the reaction Ru(tmm)(CO)3* → Ru(CO)3* + tmm* on Ru(0001) precovered with 7.5 NH per nm², 1.59 nm² cell, tmm: trimethylenemethane by r²SCAN+rVV10//rev-vdW-DF2 (remark: the same calculation in rev-vdW-DF2 missed its lab check on clean surfaces' barriers; the barrier may be too high, as the path starts above the reactants' lowest state; DFT didn't follow the whole path; the clean surface's value is doubtful; it binds differently on the clean surface) → change in apparent activation energy relative to the clean surface, both measured from the gas phase 2.07 eV
gas-phase reaction Ba(OH)2 → Ba(OH) + OH by a collision-limit estimate on ωB97M(2)//PBE0-D3(BJ) (remark: not checked against measurements) → common logarithm of an upper bound on the high-pressure-limit rate constant in s⁻¹ at 200 °C -31.3, common logarithm of an upper bound on the high-pressure-limit rate constant in s⁻¹ at 300 °C -23.0, common logarithm of an upper bound on the high-pressure-limit rate constant in s⁻¹ at 400 °C -17.1